Ga substituting for Nb in tetragonal LaNbO4 (1-in-8 replacement) was studied in N12, where its M_tot per cell equals 2.004 Bohr magnetons and its largest single-site spin moment (m_max) equals 0.330 Bohr magnetons.